{"compound": "PbS2", "space_group": "Fm-3m, #225", "method": "TM", "atomic volume [Å3/atom]": 24.8}
{"compound": "BaPbSeTe", "space_group": "R3m, #160", "method": "DFT (PBEsol)", "theoretical smallest direct gap [eV]": 1.504}